W<sub>2</sub>Si<sub>3</sub>C<sub>5</sub> in I-4m2, No. 119 ((001)-plane biaxial strain: -3%, cell clamped out of plane) was studied in PBEsol, where its ΔE vs. the undeformed cell equals 36.04 meV atom⁻¹ and its average of the two in-plane principal stresses (tension taken as positive) equals -17.79 GPa.
Li4TeSeO8 in Amm2 (-3% biaxial strain in the (001) plane) was studied in PBEsol, where its ΔE vs. the undeformed cell equals 6.053 meV atom⁻¹ and its average of the two in-plane principal stresses (tension taken as positive) equals -2.660 GPa.
Within PET-OMAD-S (machine-learned potential), Na<sub>2</sub>BaMgPNO<sub>8</sub> in P3, No. 143 (+2.4% uniaxial strain parallel to [11-20]) is found to have a ΔE vs. the undeformed cell of 2.362 meV atom⁻¹ and an axial stress under uniaxial loading (tensile positive) of 2.691 GPa.
Nb3TiO8 in C2/m (-1.5% biaxial strain in the (001) plane) was studied in MACE-MPA-0 (machine-learned potential), where its ΔE vs. the undeformed cell equals 3.823 meV atom⁻¹ and its average of the two in-plane principal stresses (tension taken as positive) equals -3.424 GPa.
Within SevenNet-l3i5 (machine-learned potential), Pb<sub>2</sub>HfTiO<sub>6</sub> in Pmm2, No. 25 ((001)-plane biaxial strain: -3%, cell clamped out of plane) is found to have a ΔE vs. the undeformed cell of 27.21 meV atom⁻¹ and an average of the two in-plane principal stresses (tension taken as positive) of -11.16 GPa.
Within PET-OMat-S (machine-learned potential), Ge<sub>3</sub>Si<sub>3</sub>N<sub>8</sub> in P-6, No. 174 (+0.8% biaxial strain parallel to (0001)) is found to have a ΔE vs. the undeformed cell of 1.989 meV atom⁻¹ and an average of the two in-plane principal stresses (tension taken as positive) of 3.466 GPa.
Within PET-MAD-S 1.6 (machine-learned potential), SiGe in P3m1 (-1% biaxial strain in the (10-10) plane) is found to have a ΔE vs. the undeformed cell of 1.928 meV atom⁻¹ and an average of the two in-plane principal stresses (tension taken as positive) of -1.541 GPa.
Zr6CN3 in R3 (+2.25% uniaxial strain along [0001], other dimensions held) was studied in PET-MAD-S 1.6 (machine-learned potential), where its ΔE vs. the undeformed cell equals 7.162 meV atom⁻¹ and its axial stress under uniaxial loading (tensile positive) equals 6.927 GPa.